Q: What does r2SCAN+SOC give for monoclinic In₂ZrF₆ (No. 12) (-1% uniaxial strain along [100])?
A: The calculated smallest direct gap is 3.280 eV.

Task: estimate the PBEsol result for AuBiO2 (C2/m).
Answer: volume 17.7 Å³/atom

Q: What does r2SCAN give for tetragonal CuAuAl₂S₄ (No. 82)?
A: The formation energy is -0.86 eV/atom.

Task: estimate the r2SCAN+D3(BJ) result for HgB2C8P8 (P-3m1) (remark: doubtful).
Answer: hole mass (harmonic mean over directions) 1.958 m_e